Computed values

interstitial-type O defect near the boundary of non-crystalline Al$_2$O$_3$ on non-crystalline SiO$_2$, 0.5 Å inward from interface 2 in amorphous Al$_2$O$_3$, bonded to 1 O + 1 Si at q = +1 and to 1 Al + 1 Si at q = -2; r2SCAN meta-GGA (remark: one site in one model; the glass itself may hold the carrier; the defect moves or rebonds away from this site; the same calculation in HSE06 missed its lab check); (0/-1) charge transition level above the VBM of amorphous Al$_2$O$_3$ 0.78 eV